DFT results

Crystal & Symmetry & Theory & CBM effective mass [m0] \\
\hline
InGaAlN3 & P3m1 & GGA-PBEsol & 0.13 \\